First-principles data

wurtzite GaN, Ca incorporated on the Ga sublattice next to P incorporated on the N sublattice (CaGa–PN), charge 0, spin 1/2, about C3v symmetry, nucleus: Ca with 4 N at 2.18 to 2.58 Å and 1 P at 2.61 Å, part of the defect, 2.61 Å from the atom with the most spin
functional: HSE06
eQV_zz/h for ⁴³Ca: -7.43 MHz
asymmetry of the EFG tensor: 0.00
N↑ − N↓ in the atom's Voronoi cell: 0.086 electrons
local s-channel spin population (PAW-sphere projection): 0.009 electrons
atomic p spin population ρ_p (PAW sphere): 0.010 electrons
d contribution to the site's PAW-sphere spin magnetisation: 0.036 electrons

monoclinic HfO2 [P21/c], Ca on Hf's site next to Sn on Hf's site, charge -1, spin 1/2, about C1 symmetry, nucleus: Ca with 7 O at 2.19 to 2.44 Å, part of the defect, 2.44 Å from the atom with the most spin
functional: r2SCAN on HSE06 geometries
remark: this charge is never the stable one
eQV_zz/h for ⁴³Ca: -4.40 MHz
N↑ − N↓ in the atom's Voronoi cell: 0.010 electrons

wurtzite AlN [P63mc], Ca on Al's site next to Ca on Al's site, charge +1, spin 3/2, about C1 symmetry, nucleus: Ca with 5 N at 2.17 to 2.89 Å, part of the defect, 2.22 Å from the atom with the most spin
functional: DD-PBE0 on HSE06 geometries
remark: the ground state is unsure
eQV_zz/h for ⁴³Ca: -3.18 MHz
N↑ − N↓ in the atom's Voronoi cell: 0.084 electrons

monoclinic ZrO2 [P21/c], Ca on Zr's site, charge -1, spin 1/2, about C1 symmetry, nucleus: Ca with 7 O at 2.21 to 2.42 Å, part of the defect, 2.28 Å from the atom with the most spin
functional: HSE06
remark: this charge is never the stable one
eQV_zz/h for ⁴³Ca: -1.57 MHz
asymmetry of the EFG tensor: 0.52
N↑ − N↓ in the atom's Voronoi cell: -0.003 electrons
local s-channel spin population (PAW-sphere projection): -0.001 electrons
d contribution to the site's PAW-sphere spin magnetisation: -0.002 electrons

rutile SnO2 [#136], Ca incorporated on the Sn sublattice (CaSn), charge +1, spin 3/2, about Cs symmetry, nucleus: Ca with 6 O at 2.16 to 2.36 Å, part of the defect, 2.29 Å from the atom with the most spin
functional: PBEsol on HSE06 geometries
remark: the ground state is unsure; not a gapped ground state in this method
eQV_zz/h for ⁴³Ca: -3.65 MHz
N↑ − N↓ in the atom's Voronoi cell: -0.011 electrons